First-principles data

formula & symmetry & system & theory & remark & result & measured \\
\hline
CrB-type nickel monoboride(001) & - & film 6.0 angstroms in thickness & GGA-PBE & - & WF 5.14 eV & - \\
Sb8S6TeSe5 & Pm & - & r²SCAN & doubtful: it includes the strain energy of another functional's geometry & ΔE$_f$ -0.27 eV atom⁻¹ & - \\
S$_4$SnZr & P2/m & isolated sheet, 2L & rev-vdW-DF2 & - & CBM depth below vacuum 6.81 eV & - \\
CoRh2O4 & Fd-3m & - & CHGNet 0.3.0 (machine-learned potential) & - & average volume per atom 11.4 Å^3/atom & - \\
AlB$_5$N$_3$P$_3$ & Cm & - & PBE+D3(BJ) & - & lattice parameter a 12.80 Å; lattice parameter b 2.928 Å; lattice constant c 8.989 Å & - \\
MgS$_2$Se$_2$Zn$_3$ & P3m1 & Cu atom occupying a Zn lattice site (Cu$_{Zn}$) (next to 4 Se), sublattice concentration 1/12 & GGA-PBEsol & doubtful: the moment doesn't fit the electron count, so bands are partly filled on this k-mesh & total magnetization of the cell 0.556 μ_B; largest single-site spin moment (m$_{max}$) 0.159 μ_B & - \\
half-Heusler FeSbTa(110) & - & film 6.2 angstroms in thickness & GGA-PBEsol & - & WF 4.28 eV & - \\
Cs2MgAsI & Cc & - & LDA & - & average volume per atom 39.8 Å^3/atom & - \\
GeO$_4$Ti(010) & Cmmm & film 12.9 angstroms in thickness & r²SCAN & - & γ$_{surf}$ 1.04 J/m² & - \\
Cu$_3$Fe(110) & P4/mmm & film 5.4 angstroms in thickness & LDA & - & density of states N(E) averaged over approximately E$_F$ ± 0.2 eV 0.758 states/eV per atom; degree of spin polarisation around E$_F$ -61.66 %; largest single-site spin moment (m$_{max}$) 2.758 μ_B & - \\
As$_2$LaRh$_2$(100) & P4/nmm & film 4.3 angstroms in thickness & r²SCAN & - & density of states N(E) averaged over approximately E$_F$ ± 0.2 eV 0.826 states/eV per atom & - \\
dolomite-type B$_2$BaO$_6$Ti & - & Zr atom occupying a Ti lattice site (Zr$_{Ti}$), sublattice concentration 1/4 & LAK & doubtful: it includes the strain energy of another functional's geometry & energy of substitution -1.11 eV & - \\
C$_4$Ta$_3$Ti & P4/mmm & neutral Ta vacancy defect (Vac$_{Ta}$) (site 2 of 2), 32-atom host supercell & RPBE & - & density of states N(E) averaged over approximately E$_F$ ± 0.4 eV 0.277 states/eV per atom & - \\
La3Pt3InGa2 & Amm2 & - & GGA-PBEsol & - & average volume per atom 21.7 Å^3/atom & - \\
rock-salt scandium nitride & - & - & HSE06 & - & theoretical energy band gap 0.92 eV & band gap = 0.9 eV \\
AlGa$_2$N$_2$P & Cm & - & GGA-PBE & - & lattice parameter a 17.80 Å; lattice parameter b 3.421 Å; lattice constant c 5.982 Å & - \\
Se$_8$Sn$_3$Ta & P2/m & isolated sheet, 2L & PBE+D3(BJ) & - & WF 5.26 eV & - \\
Sr2PdO3 & Immm & Fe substituting for Pd, 1 in 5 & LAK & - & largest single-site spin moment (m$_{max}$) 3.187 μ_B & - \\
BiSSe$_2$Y & R3m & - & PBE+D3(BJ) & - & harmonic mean of the directional hole effective masses 0.828 m0 & - \\
Ga$_2$La(001) & Imma & film 4.2 angstroms in thickness & r2SCAN+D3(BJ) & doubtful: it includes the strain energy of another functional's geometry & γ$_{surf}$ 1.32 J/m² & - \\
MoSi$_6$W$_2$ & C2/m & Ni atom occupying a Si lattice site (Ni$_{Si}$) (next to 2 Mo, 5 Si and 3 W), sublattice concentration 1/30 & SevenNet-l3i5 (machine-learned potential) & - & energy of substitution 0.80 eV & - \\
In$_3$NaP$_4$Sr & P-43m & neutral In antisite on the Sr site (In$_{Sr}$), 36-atom host supercell & GGA-PBEsol & - & theoretical E$_{gap}$ (HOMO-LUMO) 0.000 eV & - \\
MoS$_4$V & P-6m2 & - & PBE+D3(BJ) & - & density of states N(E) averaged over approximately E$_F$ ± 0.4 eV 0.292 states/eV per atom; degree of spin polarisation around E$_F$ -19.10 %; largest single-site spin moment (m$_{max}$) 0.695 μ_B & - \\
corundum-type indium sulfide & - & - & PW91 & doubtful: it includes the strain energy of another functional's geometry & ΔE$_f$ -0.54 eV atom⁻¹ & In2S3 (I41/amd): formation enthalpy = -355.6 kJ/mol (298 K) \\
zinc-blende copper(I) bromide(110) & - & film 12.1 angstroms in thickness & GGA-PBE & - & CBM depth below vacuum 4.04 eV & - \\
Bi2Sb2Se5S & - & sheet & GGA-PBE & - & CBM depth below vacuum 5.05 eV & - \\
zinc-blende GaBi & F-43m & (110) surface, 9.0 Å film & r²SCAN & - & ionization potential 4.15 eV & - \\
cochromite (cobalt chromite) & - & neutral Cr antisite on the Co site (Cr$_{Co}$), 28-atom host supercell & GGA-PBEsol & - & average displacement of first-nearest-neighbor atoms away from the defect site -0.009 Å; maximum host-atom displacement 0.031 Å & - \\
ordered Cd$_{0.5}$Zn$_{0.5}$Se(11-20) & P3m1 & film 8.1 angstroms in thickness & HSE06@PBE & - & CBM depth below vacuum 3.64 eV & - \\
MnFe2Ni & P4/mmm & (110) surface, 3.4 Å film & LDA & - & WF 4.94 eV & - \\
AlN$_6$Sc$_4$Y & C2/m & - & GGA-PBE & - & ΔE$_f$ -1.65 eV atom⁻¹ & - \\
Mg$_2$O$_3$Zn & C2/c & In atom occupying a Zn lattice site (In$_{Zn}$), sublattice concentration 1/6 & PBE+U+D3 & - & theoretical largest eigenvalue gap in the neighborhood of the Fermi level 2.128 eV; theoretical E$_{gap}$ (HOMO-LUMO) 0.000 eV & - \\